First-principles data

## ZrZnAl2 (Cmmm)
r²SCAN+rVV10 results
volume: 16.6 Å³/atom